crystal	space group	system	measured	functional	remark	result
triclinic MgGe2I6	#2	neutral Mg vacancy, supercell size: 36 atoms	-	HSE06	-	computed max. energy gap near EF 2.714 eV
cubic MgNi2Al intermetallic	#225	(110) slab, 8.3 Å slab	-	HISS	doubtful: it includes the strain energy of another functional's geometry	surface energy γ 1.47 J/m²
tetragonal zinc telluride(100) surface	#136	18.5 Å slab	ZnTe (F-43m): ionisation energy = 5.79 eV	r2SCAN+SOC	-	ionization potential 5.32 eV
CuAlTe2	Pm	sheet, 3 layers	-	HISS	-	ionization potential 5.19 eV